Computed values

DFT (LDA) gives a 2D form of GaIn3Se3S (+1.2% biaxial strain in its plane) an E_vac − E_CBM of 4.65 eV. SevenNet-0 (machine-learned potential) predicts that AlHf5SiC3 (No. 160) (+2% biaxial strain in the (0001) plane, other dimensions held) has an elastic strain energy of 13.05 meV/atom and an average in-plane stress (tensile positive) of 6.447 GPa.